DFT results

When Al3Lu2Pt (R-3m) is calculated with GGA-PBEsol, the electrical resistivity at 300 K is 23.7 μΩ-cm.
As measured, MgZn5 (phase not stated) has a resistivity of 23.697 μΩ cm (polycrystal, 313 K, electrical conductivity, deformed sample). When MgZn5 (P-6m2) is calculated with GGA-PBEsol, the electrical resistivity at 300 K is 8.2 μΩ-cm.
When AgMo2Pt (Pmm2) is calculated with GGA-PBEsol, the electrical resistivity at 300 K is 21.9 μΩ-cm.
We ran r²SCAN on Rh2Ru4TaW (P4/mmm) and found that its electrical resistivity at 300 K is 13.4 μΩ-cm.
We ran GGA-PBEsol on Ge2InTe3 (P-3m1) and found that its electrical resistivity at 300 K is 51.6 μΩ-cm.
When C2TaTi (P4mm) is calculated with r²SCAN, the electrical resistivity at 300 K is 18.3 μΩ-cm.
When MgNiIn (I4mm) is calculated with GGA-PBEsol, the electrical resistivity at 300 K is 14.3 μΩ-cm.
We ran GGA-PBEsol on Ti3RhAl3Sn2 (P-62m) (remark: doubtful) and found that its electrical resistivity at 300 K is 228.6 μΩ-cm.
We ran GGA-PBEsol on AlCaGaZn2 (I-4m2) and found that its electrical resistivity at 300 K is 10.1 μΩ-cm.
When B2NNi2Sr (I4/mmm) is calculated with GGA-PBEsol, the electrical resistivity at 300 K is 35.3 μΩ-cm.
We ran r²SCAN on AuBaGa2Mg (Imm2) and found that its electrical resistivity at 300 K is 30.8 μΩ-cm.
When TiMo2Pt (Ama2) is calculated with GGA-PBEsol (remark: doubtful), the electrical resistivity at 300 K is 142.2 μΩ-cm.
We ran GGA-PBEsol on CaScSeTe (R3m) (fixed CaYTeSe cell) and found that its electrical resistivity at 300 K is 53.0 μΩ-cm.
We ran r²SCAN on MoRu4Y3 (P4/mmm) and found that its electrical resistivity at 300 K is 23.9 μΩ-cm.
We ran GGA-PBEsol on RuTiZr (I4mm) and found that its electrical resistivity at 300 K is 28.2 μΩ-cm.
We ran r²SCAN on CNTa4 (I-4m2) (remark: doubtful) and found that its electrical resistivity at 300 K is 109.9 μΩ-cm.